DFT results

- LaNi (space group Pnma, no. 62): r2SCAN average volume per atom 22.5 Å3/atom
- U5Re3C8 (space group P4/mbm, no. 127): r2SCAN PDOS(E_F) of uranium 6d orbitals per eV per atom of U 0.17, PDOS(E_F) of uranium 5f orbitals per eV per atom of U 1.31, PDOS(E_F) of rhenium 5d orbitals per eV per atom of Re 0.42, PDOS(E_F) of carbon 2p orbitals per eV per atom of C 0.089
- Y2Mg2Cu (space group Ibam, no. 72): r2SCAN mean atoms-in-molecules (AIM) basin volume for Y 24.0 Å^3, mean atoms-in-molecules (AIM) basin volume for Mg 21.4 Å^3, mean atoms-in-molecules (AIM) basin volume for Cu 30.0 Å^3
- K8H3Cl4F (space group R-3m): HSE06 calculated E_g^SOC 5.23 eV